According to HSE06 on r²SCAN geometries, an O atom (bonded to 2 Ga and 1 Zn; to 1 In, 1 Ga and 1 Zn without the defect; 2.57 Å from the defect) at an O vacancy holding one H (charge -1; as H on metal; the missing O was bonded to 2 In, 1 Ga and 1 Zn; nearest metals Zn at 1.8 Å, In at 1.8 Å, Ga at 1.9 Å, In at 2.7 Å and Ga at 3.3 Å) in InGaZnO$_4$ (amorphous, quench rate = 270 K/ps) (remark: such values missed their lab check; a learned potential made the glass; it may ionize in a larger cell; metals trap two of the electrons, and in HSE06 such forms are almost never as stable as charge +1; includes a lasting rearrangement of the glass) has a C_Q(¹⁷O) of 4.82 MHz. At the HSE06 on r²SCAN geometries level, an O atom (bonded to 3 In and 1 Zn; 3.54 Å from the defect) at interstitial H (charge +1; as a hydroxyl; nearest metals Zn at 2.3 Å, In at 2.6 Å, In at 2.7 Å, In at 2.8 Å and In at 2.8 Å) in a-In-Zn-O (cation ratio In:Zn = 2:1) (remark: such values missed their lab check; a learned potential made the glass) shows a C_Q(¹⁷O) of -3.62 MHz. According to r²SCAN with semicore states, an O atom (bonded to 2 Ga and 1 Zn at 1.82 to 1.99 Å) in amorphous In-Ga-Zn-O (In:Ga:Zn = 1:3:2) (melt-quench model no. 5, without defects) (remark: such values missed their lab check; a learned potential made the glass) has a C_Q(¹⁷O) of 4.48 MHz. At the HSE06 on r²SCAN geometries level, an O atom (of a hydroxyl; neighbours Ga at 1.91 Å (which has 4 O), Ga at 2.02 Å (4 O); H at 0.975 Å; 0.97 Å from the defect) at an O vacancy holding two H (charge +2; as one H on metal and a hydroxyl; the missing O was bonded to 3 Ga; nearest metals Ga at 1.6 Å, Ga at 2.0 Å, Ga at 2.7 Å, Ga at 3.4 Å and Ga at 3.4 Å) in a-Ga-Zn-O (cation ratio Ga:Zn = 2:1) (remark: such values missed their lab check; a learned potential made the glass; includes a lasting rearrangement of the glass) shows a C_Q(¹⁷O) of -6.28 MHz and an electric-field-gradient (EFG) asymmetry η of 0.61. At the r2SCAN meta-GGA level, an O atom (bonded to 1 In and 3 Ga; 2.43 Å from the defect) at an O vacancy holding one H (charge -1; as H on metal; the missing O was bonded to 2 In and 2 Ga; nearest metals Ga at 1.9 Å, Ga at 2.4 Å, In at 2.5 Å, In at 2.6 Å and In at 2.7 Å) in a-In-Ga-O (cation ratio In:Ga = 1:2) (remark: such values missed their lab check; a learned potential made the glass; metals trap two of the electrons, and in HSE06 such forms are almost never as stable as charge +1) shows a C_Q(¹⁷O) of 2.77 MHz and an electric-field-gradient (EFG) asymmetry η of 0.74.